{"formula": "clean TiN(100)", "case": "reaction Ru(dmbd)(CO)3 → Ru(CO)3* + dmbd* (Ru(dmbd)(CO)3 = tricarbonyl(2,3-dimethylbutadiene)ruthenium) at a full inhibitor layer of butanethiol (bound by BuSH → C4H9S* + ½ H2; 5.6 per nm²), less one molecule per cell,, 1.78 nm² surface unit cell, gas-phase pressure of 10 Pa", "xc": "transition-state theory on r2SCAN+rVV10", "remark": "not checked against measurements; from a constrained structure, not a true saddle; its electronic state is in doubt; the final products' energy is unknown; the inhibitors move aside, over an unknown barrier; the reference layer relaxed to a lower form; with estimated vibrations", "log10(net TOF / s⁻¹) at 150 °C, without competing reactions": -54.6, "log10(net TOF / s⁻¹) at 250 °C, without competing reactions": -44.8, "log10(net TOF / s⁻¹) at 350 °C, without competing reactions": -38.2}
{"formula": "clean Si(100)-p(2×2) with buckled dimers", "case": "O atom (bonded to H and Si, and to Si of the surface) of intact adsorbed SiMe3(OH), at a coverage of 0.85/nm²", "xc": "HSE06 ΔSCF on r2SCAN+rVV10 geometries", "remark": "not checked against measurements; at best metastable, as a reacted form is lower", "core-level O 1s binding-energy shift (relative to O bonded to H and Si in gaseous SiMe3(OH)) [eV]": 0.92}
{"formula": "single O atom adsorbed on clean GaN(10-10)", "xc": "r2SCAN+rVV10", "adatom–N bond length (shortest) at the most stable site [Å]": 1.52, "adsorption height at the most stable site, measured from the clean surface's topmost atom [Å]": 1.21, "Bader charge q in the most favorable site [e]": -0.75, "adatom spin moment magnitude (Hirshfeld) at the preferred adsorption site [μ_B]": 0.00}
{"formula": "amorphous form of InGaZnO4", "case": "O atom (bonded to 1 In, 1 Ga and 2 Zn at 1.84 to 2.42 Å), non-defective cell, melt-quench realization 8", "xc": "r2SCAN with semicore states", "remark": "such values missed their lab check; a learned potential made the glass", "¹⁷O quadrupolar coupling constant C_Q [MHz]": 3.81}
{"formula": "bare cubic TaN(100), distorted", "case": "F atom (bonded to Ta of the surface; F-surface Ta 1.91 Å; one of 2 alike) of reacted NF3 (split into N (on Ta) and 3 × F (on Ta)), coverage 0.65 per nm²", "xc": "r2SCAN on r2SCAN+rVV10 geometries", "remark": "the thin slab distorts; the surface is metastable, as it has a lower form; other products may be lower", "Q_Bader of F (ground state) [e]": -0.69, "QTAIM charge of F in the presence of the core hole, including the hole's charge [e]": 0.00, "Bader electrons gained by the adsorbate upon core-hole creation (overestimates the charge transfer)": 0.33, "initial-state F 1s CLS range over like atoms (max − min) [eV]": 0.19}
{"formula": "isolated neutral Cs–Hf atom pair", "case": "lowest-energy electronic solution found", "xc": "scalar-relativistic r2SCAN", "energy gap between the two lowest electronic configurations found at 0.5 Å [eV]": 0.87, "energy gap between the two lowest electronic configurations found at 0.7 Å [eV]": 0.44, "energy gap between the two lowest electronic configurations found at 0.8 Å [eV]": 0.56, "energy gap between the two lowest electronic configurations found at 0.9 Å [eV]": 0.28, "energy gap between the two lowest electronic configurations found at 1 Å [eV]": 0.67, "energy gap between the two lowest electronic configurations found at 1.2 Å [eV]": 0.32}
{"formula": "fcc Rh(111)/Ta-terminated NaCl-type TaN(111) (3 atomic layers)/fcc Rh(111) stack", "case": "written from the bottom layer up, lattice-matched with 4:3:4 surface cells, strains up to 0.1%, close-packed rows misoriented by 30° at the lower interface and 30° at the upper, upper lead a twin of the lower", "xc": "DFT (r2SCAN)", "remark": "this method missed its lab check; an idealized interface; it has moments that may be an artifact", "work of adhesion between the TaN and the upper Rh [J/m^2]": 6.00}
{"formula": "ZrCuSiP", "sg": "P4/nmm", "case": "crystal structure from r2SCAN", "xc": "LAK + Boltzmann transport with a constant mean free path", "remark": "the same calculation in r2SCAN missed its lab check; a component's sign depends on the scattering that is assumed; so anisotropic that a polycrystal's value can lie far from the mean", "ordinary R_H (B ∥ a, B → 0, 295 K) [×10⁻¹⁰ m³/C]": -12.0, "ordinary part of the weak-field Hall coefficient at 295 K for H//c (R_H < 0 if electron-like) [×10⁻¹⁰ m³/C]": -0.924, "ordinary ⟨R_H⟩ (295 K, B → 0, orientation average) [×10⁻¹⁰ m³/C]": -8.29}